Relaxed structures from a DFT study of interstitial N at the threading screw (c-type) dislocation in GaN (P63mc)

They can include metastable forms and reference structures, such as a clean host or a free molecule. Learned potentials proposed many of the starting structures, and made any amorphous part.

The defect in the dipole's cell (Ga336N337, net moment 1 μB), relaxed in r2SCAN:
673
Lattice="17.5781 -19.2567 2.5678 20.6375 19.2567 -2.5087 0 0 10.3674" pbc="T T T"
N 15.395 13.29 -1.385
N 16.968 10.534 -1.335
N 23.314 10.564 -1.305
N 24.903 13.323 -1.293
N 20.141 10.552 -1.243
N 18.56 13.307 -1.187
N 21.732 13.321 -1.161
N 23.309 16.088 -0.992
Ga 13.746 8.704 -0.913
Ga 26.52 8.723 -0.89
N 20.143 16.077 -0.947
Ga 15.35 11.448 -0.794
Ga 15.336 5.954 -0.656
Ga 24.904 5.997 -0.681
Ga 16.937 8.704 -0.68
Ga 23.323 8.731 -0.669
Ga 24.929 11.472 -0.734
Ga 20.13 8.719 -0.597
Ga 18.54 11.456 -0.616
Ga 21.733 11.469 -0.597
Ga 16.951 14.197 -0.568
Ga 18.53 5.967 -0.508
Ga 21.718 5.982 -0.513
Ga 20.14 14.208 -0.459
Ga 23.331 14.218 -0.51
N 4.26 3.245 -0.254
Ga 16.939 3.216 -0.326
Ga 20.123 3.228 -0.278
Ga 23.297 3.248 -0.347
Ga 18.551 16.95 -0.239
Ga 21.726 16.962 -0.225
Ga 12.194 0.461 0.02
Ga 15.373 0.467 -0.009
Ga 18.548 0.471 0.004
Ga 21.709 0.484 0.011
Ga 24.841 0.514 -0.017
N 32.81 3.196 0.008
N 7.501 3.236 0.057
N 9.268 0.389 0.232
Ga 2.646 2.29 0.229
Ga 23.371 -2.263 0.382
Ga 5.837 2.289 0.351
Ga 34.473 2.26 0.381
N 28.261 -3.161 0.512
Ga 13.82 -2.288 0.479
N 31.22 5.94 0.473
N 9.053 5.958 0.502
Ga 26.562 -2.227 0.627
Ga 31.251 2.203 0.667
N 29.554 3.159 0.672
N 10.618 8.715 0.699
N 29.656 8.718 0.733
Ga 24.975 -5.012 0.787
N 8.951 -3.153 0.774
N 10.739 3.22 0.808
Ga 32.87 5.001 0.846
N 7.434 -5.934 0.917
Ga 12.241 -5.031 0.905
Ga 10.634 -2.248 0.936
Ga 9.053 2.388 0.872
Ga 7.397 5.037 0.872
N 28.058 5.953 0.929
N 12.218 5.953 0.974
N 13.787 8.708 1.043
Ga 10.65 -7.781 1.138
Ga 26.567 -7.774 1.085
N 26.485 8.726 1.066
Ga 28.149 -4.996 1.199
N 31.441 -3.203 1.165
Ga 8.986 7.787 1.151
N 15.385 11.454 1.16
N 24.902 11.493 1.222
N 5.824 -3.17 1.314
N 26.408 3.23 1.327
Ga 29.7 4.991 1.312
N 15.362 5.928 1.301
N 24.874 5.977 1.274
N 16.956 8.696 1.274
N 23.303 8.73 1.285
N 18.551 11.467 1.337
Ga 9.066 -4.992 1.36
N 13.791 3.142 1.439
Ga 10.581 5.03 1.392
N 18.537 5.941 1.447
N 21.71 5.957 1.441
N 20.129 8.712 1.356
N 21.723 11.483 1.356
N 16.978 14.224 1.386
N 23.315 14.25 1.445
Ga 7.48 -7.779 1.495
Ga 29.738 -7.784 1.452
N 34.562 -3.189 1.522
Ga 29.806 -2.288 1.542
Ga 12.16 7.795 1.54
Ga 28.114 7.792 1.542
N 20.142 14.236 1.495
N 16.955 3.171 1.631
N 23.287 3.198 1.609
Ga 31.347 -5.057 1.695
N 7.171 -0.376 1.66
N 30.102 -0.353 1.732
N 27.873 0.382 1.692
N 20.126 3.187 1.677
Ga 13.751 10.547 1.652
Ga 26.525 10.56 1.714
N 18.557 16.992 1.715
N 21.725 17.001 1.73
Ga 5.883 -5.037 1.783
N 4.183 -0.393 1.804
Ga 28.002 2.331 1.842
Ga 26.496 5.087 1.814
Ga 15.34 7.789 1.842
Ga 24.918 7.823 1.846
Ga 15.363 13.271 1.847
Ga 7.405 -2.257 1.887
N 1.061 -0.414 1.851
N 33.051 -0.406 1.854
N 36.144 -0.421 1.916
N 15.399 0.396 1.947
N 24.868 0.427 1.946
Ga 13.744 5.032 1.87
Ga 16.945 10.535 1.895
Ga 23.331 10.564 1.926
Ga 24.934 13.314 1.935
N 12.245 0.292 1.975
N 18.561 0.421 1.959
N 21.722 0.432 1.967
Ga 18.536 7.797 1.998
Ga 21.728 7.812 2
Ga 20.138 10.55 1.989
Ga 18.546 13.288 2.044
Ga 12.223 2.221 2.054
Ga 16.937 5.046 2.098
Ga 23.315 5.071 2.081
Ga 21.738 13.303 2.069
N 18.625 -16.02 2.248
Ga 4.263 -2.282 2.187
Ga 32.964 -2.307 2.157
N 2.637 2.353 2.185
Ga 20.128 5.058 2.162
Ga 23.333 16.054 2.236
N 15.412 -16.029 2.302
N 17.004 -2.339 2.276
N 20.19 -2.327 2.26
N 23.384 -2.323 2.342
Ga 8.81 0.344 2.305
N 29.159 0.369 2.326
Ga 15.368 2.289 2.318
Ga 24.884 2.327 2.277
N 34.488 2.34 2.341
N 5.816 2.381 2.3
Ga 20.14 16.04 2.282
N 13.83 -2.364 2.431
Ga 18.542 2.303 2.396
Ga 21.718 2.314 2.393
N 17.007 -13.291 2.5
N 20.219 -13.282 2.508
N 18.605 -5.075 2.484
N 21.802 -5.066 2.535
N 18.609 -10.55 2.604
N 17.007 -7.818 2.628
N 20.209 -7.808 2.616
N 15.412 -5.086 2.582
N 26.597 -2.342 2.601
Ga 2.628 0.463 2.588
Ga 5.731 0.475 2.582
N 31.307 2.365 2.637
N 13.791 -13.302 2.652
N 23.43 -13.283 2.69
N 15.402 -10.56 2.682
N 21.817 -10.544 2.683
N 24.998 -5.055 2.743
Ga 16.986 -0.455 2.699
Ga 20.147 -0.446 2.702
Ga 23.301 -0.432 2.727
Ga 34.588 0.441 2.686
Ga 31.595 0.484 2.734
Ga 37.707 0.454 2.666
Ga 17.032 -16.973 2.799
N 13.808 -7.826 2.792
N 23.41 -7.8 2.757
Ga 13.836 -0.462 2.751
Ga 26.411 -0.439 2.762
N 8.969 2.271 2.827
N 7.427 5.065 2.825
N 32.859 5.074 2.801
N 12.195 -10.554 2.908
N 25.018 -10.542 2.918
N 12.229 -5.098 2.857
N 10.678 -2.425 2.896
N 26.602 -7.785 3.041
Ga 18.601 -3.205 2.977
Ga 21.781 -3.193 3.014
Ga 4.215 3.216 2.974
Ga 15.424 -14.23 3.122
Ga 18.615 -14.22 3.057
Ga 21.8 -14.216 3.145
N 10.608 -7.782 3.096
Ga 15.435 -3.216 3.064
Ga 10.716 -0.539 3.107
N 9.033 7.774 3.109
Ga 17.018 -11.474 3.235
Ga 20.204 -11.464 3.238
Ga 17.021 -5.967 3.202
Ga 20.2 -5.954 3.182
N 28.197 -5.035 3.157
Ga 24.968 -3.177 3.192
Ga 32.91 3.196 3.217
Ga 15.427 -8.728 3.339
Ga 18.611 -8.715 3.255
Ga 21.795 -8.706 3.323
Ga 23.381 -5.944 3.314
N 9.012 -4.998 3.321
Ga 7.384 3.184 3.269
N 29.639 4.997 3.27
Ga 13.826 -11.481 3.385
Ga 23.387 -11.462 3.402
N 29.782 -7.783 3.409
Ga 13.849 -5.984 3.381
Ga 12.299 -3.248 3.362
N 10.626 4.976 3.354
Ga 24.975 -8.703 3.54
N 7.436 -7.762 3.453
N 29.885 -2.397 3.491
N 12.202 7.76 3.498
N 28.07 7.779 3.499
Ga 12.236 -8.72 3.567
Ga 26.554 -5.938 3.613
N 31.404 -5.063 3.646
N 13.787 10.538 3.608
Ga 10.646 -11.489 3.678
Ga 10.655 -5.944 3.724
N 5.85 -4.985 3.741
Ga 28.167 -3.196 3.714
Ga 8.98 5.932 3.727
Ga 31.29 5.922 3.696
N 26.49 10.556 3.669
N 7.435 -2.174 3.846
N 27.923 2.283 3.791
Ga 29.649 3.15 3.842
N 13.79 4.99 3.828
N 26.447 5.057 3.768
N 15.371 7.77 3.797
N 24.889 7.81 3.8
N 16.963 10.542 3.848
N 15.378 13.31 3.799
Ga 9.064 -8.708 3.898
Ga 28.148 -8.703 3.874
Ga 10.571 8.708 3.926
N 20.138 10.556 3.942
N 23.312 10.565 3.879
N 24.901 13.324 3.891
Ga 29.739 -5.952 4.043
Ga 9.082 -3.172 3.979
N 12.238 2.177 3.999
Ga 10.564 3.142 4
N 23.292 5.045 4.034
N 18.546 7.785 3.951
N 21.718 7.8 3.953
Ga 29.703 8.705 3.959
N 18.55 13.316 3.998
N 21.727 13.325 4.023
Ga 7.481 -5.938 4.144
N 32.989 -2.272 4.109
N 4.264 -2.234 4.143
N 16.957 5.016 4.053
N 20.128 5.031 4.115
N 24.85 2.289 4.228
Ga 12.15 5.938 4.201
Ga 28.112 5.95 4.154
N 20.127 16.083 4.237
N 23.303 16.09 4.193
N 15.373 2.247 4.271
N 21.707 2.278 4.347
Ga 13.746 8.707 4.27
Ga 26.523 8.719 4.293
Ga 31.365 -3.273 4.395
Ga 29.803 -0.667 4.365
N 18.544 2.266 4.35
Ga 15.343 11.46 4.388
Ga 5.904 -3.181 4.539
N 2.663 0.503 4.54
N 5.86 0.537 4.515
Ga 15.336 5.955 4.528
Ga 24.908 5.996 4.505
Ga 16.935 8.709 4.503
Ga 23.323 8.731 4.516
Ga 24.929 11.471 4.45
N 34.535 0.484 4.642
N 37.7 0.493 4.62
Ga 26.476 3.272 4.564
Ga 20.129 8.721 4.587
Ga 18.535 11.462 4.567
Ga 21.731 11.471 4.587
Ga 16.939 14.21 4.615
Ga 34.532 -3.234 4.749
N 13.77 -0.512 4.707
N 16.964 -0.493 4.653
N 20.14 -0.483 4.656
N 23.293 -0.478 4.681
N 26.389 -0.467 4.71
N 31.375 0.409 4.666
Ga 13.736 3.203 4.662
Ga 18.53 5.968 4.676
Ga 21.72 5.983 4.671
Ga 20.133 14.213 4.725
Ga 23.329 14.219 4.674
N 17.033 -16.916 4.756
Ga 23.302 3.249 4.838
N 18.59 -3.23 4.932
Ga 7.513 -0.406 4.9
Ga 27.975 0.553 4.899
N 4.26 3.245 4.931
Ga 16.94 3.216 4.858
Ga 20.125 3.229 4.906
Ga 18.53 16.956 4.946
N 18.615 -14.171 5.011
N 15.386 -3.238 5.021
N 21.793 -3.222 4.971
Ga 4.272 -0.451 5.039
Ga 21.717 16.963 4.959
N 15.417 -14.178 5.078
N 21.81 -14.162 5.098
N 20.207 -5.964 5.136
Ga 1.079 -0.463 5.083
Ga 32.957 -0.518 5.106
N 10.465 -0.409 5.086
N 17.01 -11.442 5.188
N 20.213 -11.435 5.192
N 18.61 -8.704 5.208
N 17.001 -5.971 5.156
N 25.005 -3.213 5.154
Ga 36.12 -0.477 5.151
Ga 12.194 0.462 5.204
Ga 15.374 0.467 5.176
Ga 18.551 0.472 5.189
Ga 21.716 0.486 5.199
Ga 24.853 0.523 5.175
N 7.502 3.235 5.241
N 32.833 3.213 5.182
N 13.807 -11.448 5.339
N 15.404 -8.71 5.293
N 21.815 -8.7 5.278
N 13.793 -5.972 5.337
N 23.416 -5.959 5.271
N 12.164 -3.214 5.325
N 23.415 -11.443 5.356
N 9.267 0.389 5.417
Ga 2.647 2.29 5.413
Ga 15.446 -16.055 5.529
Ga 18.622 -16.046 5.476
N 12.197 -8.714 5.524
N 25.017 -8.709 5.497
Ga 16.998 -2.287 5.506
Ga 20.182 -2.279 5.489
Ga 5.837 2.289 5.535
N 10.607 -11.482 5.636
N 26.618 -5.946 5.573
Ga 23.368 -2.262 5.569
Ga 34.48 2.264 5.567
Ga 17.021 -13.301 5.729
Ga 20.202 -13.292 5.738
N 10.59 -5.945 5.683
Ga 18.604 -5.037 5.714
N 28.245 -3.161 5.678
Ga 13.819 -2.287 5.663
N 31.23 5.947 5.657
N 9.054 5.958 5.686
Ga 18.61 -10.544 5.835
N 28.197 -8.718 5.831
Ga 20.202 -7.787 5.847
Ga 15.421 -5.044 5.812
Ga 21.791 -5.028 5.764
Ga 26.553 -2.241 5.807
Ga 31.276 2.266 5.838
N 29.583 3.185 5.806
Ga 13.839 -13.306 5.877
Ga 23.383 -13.296 5.916
Ga 15.425 -10.551 5.911
Ga 21.796 -10.539 5.913
N 9.021 -8.712 5.855
Ga 17.016 -7.795 5.859
N 10.619 8.715 5.882
N 29.657 8.718 5.916
Ga 13.83 -7.801 6.022
Ga 23.389 -7.781 5.986
N 29.787 -5.943 6
Ga 24.973 -5.012 5.974
N 8.95 -3.153 5.958
N 10.739 3.22 5.992
Ga 32.88 5.013 6.034
Ga 12.236 -10.559 6.134
Ga 24.98 -10.545 6.145
N 7.433 -5.934 6.101
Ga 12.241 -5.031 6.089
Ga 10.634 -2.248 6.12
Ga 9.053 2.387 6.056
Ga 7.397 5.037 6.055
N 28.066 5.95 6.111
N 12.218 5.952 6.157
N 13.789 8.706 6.226
N 26.487 8.722 6.249
Ga 10.65 -7.781 6.322
Ga 26.566 -7.773 6.269
N 31.367 -3.152 6.342
Ga 8.986 7.787 6.335
N 15.39 11.448 6.341
Ga 28.146 -4.986 6.38
N 24.903 11.491 6.405
Ga 9.065 -4.992 6.544
N 5.821 -3.17 6.498
N 26.478 3.178 6.518
Ga 29.711 4.994 6.488
N 15.364 5.926 6.484
N 24.891 5.958 6.459
N 16.959 8.692 6.457
N 20.133 8.709 6.54
N 23.309 8.722 6.469
N 18.554 11.465 6.52
N 21.726 11.48 6.54
Ga 29.736 -7.78 6.636
N 13.793 3.142 6.623
Ga 10.581 5.029 6.575
N 18.541 5.937 6.63
N 21.718 5.951 6.625
N 16.984 14.224 6.569
N 23.317 14.249 6.628
Ga 7.48 -7.78 6.679
N 34.527 -3.169 6.706
Ga 12.16 7.794 6.723
Ga 28.115 7.789 6.724
N 20.146 14.235 6.678
Ga 29.726 -2.188 6.76
N 7.168 -0.376 6.845
N 16.96 3.169 6.815
N 23.314 3.187 6.794
Ga 13.754 10.544 6.835
Ga 31.324 -5.025 6.871
N 28.235 0.366 6.919
N 20.137 3.183 6.862
Ga 26.525 10.557 6.897
N 18.567 16.993 6.898
N 21.729 17.001 6.913
Ga 5.882 -5.037 6.967
N 1.041 -0.411 7.037
N 4.176 -0.393 6.988
Ga 28.117 2.302 7.018
Ga 26.519 5.058 6.994
Ga 15.341 7.788 7.026
Ga 24.925 7.811 7.029
Ga 15.373 13.261 7.028
Ga 7.403 -2.257 7.071
N 32.904 -0.38 7.061
N 36.09 -0.413 7.106
N 15.404 0.396 7.131
N 18.573 0.42 7.144
N 24.954 0.416 7.132
Ga 13.745 5.031 7.054
Ga 16.949 10.531 7.078
Ga 23.334 10.559 7.109
Ga 24.936 13.313 7.119
N 29.523 -0.261 7.229
N 12.247 0.292 7.159
N 21.755 0.428 7.153
Ga 12.225 2.221 7.238
Ga 18.538 7.794 7.181
Ga 21.732 7.807 7.184
Ga 20.14 10.547 7.172
Ga 18.551 13.286 7.226
Ga 32.911 -2.297 7.346
Ga 16.94 5.045 7.282
Ga 20.133 5.054 7.346
Ga 23.325 5.063 7.265
Ga 21.741 13.3 7.252
N 18.626 -16.02 7.432
Ga 4.259 -2.282 7.371
N 20.198 -2.327 7.444
N 2.631 2.352 7.369
Ga 23.336 16.054 7.42
N 15.417 -16.028 7.487
N 17.008 -2.339 7.46
N 23.404 -2.322 7.527
Ga 8.808 0.344 7.49
Ga 15.371 2.289 7.502
Ga 24.922 2.316 7.46
N 34.455 2.344 7.525
N 5.813 2.381 7.484
Ga 20.145 16.039 7.465
N 13.831 -2.364 7.615
Ga 18.549 2.301 7.58
Ga 21.734 2.311 7.578
N 17.01 -13.289 7.684
N 20.22 -13.281 7.692
N 18.608 -5.073 7.667
N 21.807 -5.062 7.719
N 13.797 -13.296 7.835
N 18.611 -10.549 7.788
N 17.008 -7.817 7.812
N 20.211 -7.806 7.8
N 15.413 -5.085 7.765
N 26.643 -2.343 7.782
Ga 2.616 0.463 7.771
Ga 5.727 0.474 7.766
Ga 37.677 0.454 7.849
N 31.237 2.426 7.816
N 23.431 -13.282 7.874
N 15.404 -10.558 7.865
N 21.818 -10.542 7.867
N 23.413 -7.796 7.941
N 25.007 -5.045 7.929
Ga 13.839 -0.462 7.935
Ga 16.993 -0.455 7.882
Ga 20.165 -0.446 7.885
Ga 23.35 -0.432 7.911
Ga 26.555 -0.43 7.923
Ga 34.509 0.445 7.872
Ga 31.382 0.546 7.857
Ga 17.034 -16.973 7.984
N 13.809 -7.824 7.976
N 12.23 -5.098 8.041
N 8.967 2.271 8.011
N 7.426 5.064 8.009
N 32.851 5.071 7.99
N 12.198 -10.551 8.091
N 25.019 -10.541 8.101
N 10.679 -2.425 8.079
Ga 18.616 -14.219 8.241
N 26.604 -7.785 8.225
Ga 15.437 -3.215 8.248
Ga 18.607 -3.203 8.16
Ga 21.794 -3.189 8.199
Ga 4.212 3.216 8.157
Ga 15.427 -14.228 8.307
Ga 21.801 -14.216 8.329
N 10.609 -7.781 8.279
N 28.207 -5.041 8.343
Ga 10.716 -0.538 8.289
N 9.032 7.774 8.293
Ga 17.019 -11.473 8.419
Ga 20.205 -11.463 8.422
Ga 18.613 -8.713 8.439
Ga 17.023 -5.965 8.386
Ga 20.204 -5.952 8.366
Ga 24.997 -3.161 8.379
Ga 32.879 3.191 8.417
Ga 15.429 -8.726 8.523
Ga 21.797 -8.703 8.507
Ga 23.388 -5.938 8.497
N 9.012 -4.998 8.505
Ga 12.3 -3.247 8.545
Ga 7.382 3.183 8.453
N 10.626 4.975 8.537
N 29.626 5.015 8.457
Ga 13.829 -11.477 8.569
Ga 23.388 -11.461 8.586
N 7.436 -7.763 8.637
N 29.785 -7.787 8.593
Ga 13.85 -5.983 8.564
Ga 24.976 -8.702 8.724
N 29.94 -2.432 8.717
N 12.201 7.759 8.681
N 28.066 7.787 8.682
Ga 12.237 -8.717 8.751
Ga 26.56 -5.937 8.796
N 31.419 -5.075 8.823
N 13.789 10.534 8.791
Ga 10.649 -11.485 8.861
Ga 10.655 -5.944 8.907
N 5.851 -4.986 8.925
Ga 28.204 -3.213 8.914
N 26.443 5.057 8.947
Ga 8.98 5.932 8.91
Ga 31.285 5.928 8.881
N 26.49 10.558 8.853
N 7.436 -2.175 9.03
N 27.918 2.277 8.974
N 13.79 4.989 9.011
N 15.372 7.768 8.981
N 24.888 7.809 8.982
Ga 9.064 -8.708 9.082
Ga 28.15 -8.704 9.058
Ga 29.606 3.199 9.085
N 18.548 7.782 9.134
N 21.719 7.798 9.136
Ga 10.571 8.707 9.11
Ga 29.702 8.707 9.143
Ga 29.752 -5.957 9.226
Ga 9.083 -3.172 9.162
N 12.237 2.177 9.183
Ga 10.563 3.141 9.184
N 16.957 5.015 9.236
N 23.29 5.043 9.217
Ga 7.482 -5.939 9.328
N 33.01 -2.269 9.292
N 4.266 -2.235 9.326
N 20.127 5.03 9.298
Ga 28.099 5.964 9.339
Ga 29.748 -0.637 9.371
N 24.842 2.283 9.41
Ga 12.15 5.937 9.385
N 15.372 2.247 9.455
N 18.542 2.266 9.534
N 21.703 2.276 9.53
Ga 31.41 -3.296 9.592
Ga 5.905 -3.181 9.723
N 2.664 0.504 9.723
N 5.861 0.537 9.698
Ga 26.463 3.273 9.741
N 16.962 -0.494 9.836
N 20.135 -0.485 9.837
N 31.365 0.419 9.799
N 34.537 0.487 9.816
N 37.701 0.494 9.8
Ga 13.735 3.203 9.845
N 17.019 -16.916 9.94
Ga 34.546 -3.233 9.933
N 13.769 -0.513 9.89
N 23.28 -0.482 9.859
N 26.351 -0.491 9.867
N 18.59 -3.23 10.115
Ga 7.514 -0.405 10.083
Ga 27.946 0.518 10.074
N 18.612 -14.173 10.195
N 15.386 -3.238 10.204
N 21.795 -3.223 10.155
Ga 4.273 -0.45 10.221
N 15.411 -14.182 10.262
N 21.808 -14.163 10.282
N 17.001 -5.972 10.34
N 20.208 -5.964 10.32
N 25.015 -3.212 10.34
Ga 1.08 -0.462 10.264
Ga 32.941 -0.502 10.26
Ga 36.12 -0.475 10.328
N 10.466 -0.409 10.269
N 17.009 -11.444 10.372
N 20.212 -11.436 10.375
N 18.609 -8.704 10.392
N 13.805 -11.45 10.524
N 23.414 -11.443 10.54
N 15.403 -8.711 10.477
N 21.815 -8.701 10.461
N 13.793 -5.972 10.521
N 23.417 -5.959 10.454
N 12.164 -3.214 10.509
Ga 15.428 -16.061 10.713
Ga 18.614 -16.049 10.66
N 12.197 -8.714 10.708
N 25.018 -8.709 10.681
Ga 16.998 -2.287 10.689
Ga 20.182 -2.28 10.671
N 10.605 -11.479 10.819
N 26.621 -5.947 10.756
Ga 17.017 -13.304 10.913
Ga 20.2 -13.293 10.921
N 10.591 -5.945 10.867
Ga 18.604 -5.038 10.897
Ga 21.791 -5.029 10.947
Ga 18.609 -10.545 11.018
N 9.021 -8.711 11.038
N 28.197 -8.719 11.015
Ga 17.016 -7.796 11.042
Ga 20.202 -7.787 11.03
Ga 15.421 -5.044 10.996
Ga 13.835 -13.308 11.063
Ga 23.381 -13.296 11.1
Ga 15.424 -10.553 11.095
Ga 21.795 -10.539 11.096
Ga 13.83 -7.801 11.206
Ga 23.389 -7.781 11.17
N 29.795 -5.946 11.185
Ga 12.236 -10.558 11.318
Ga 24.98 -10.546 11.329
